Computed values

With DFT-HSE06, we obtain for the Fe-B pair (Fe$_{i}$–B$_{Si}$) in Si (charge 0, spin 3/2, about C3v symmetry, nucleus: Si with 4 Si at 2.36 to 2.39 Å and 1 Fe at 2.81 Å, 2.81 Å from the atom with the most spin, mean of 3 alike) a net spin on the atom (in its Voronoi cell) of -0.017 electrons, a net s spin on the atom (in its PAW sphere) of 0.002 electrons, a net p spin on the atom (in its PAW sphere) of -0.010 electrons and a net d spin on the atom (in its PAW sphere) of 0.002 electrons.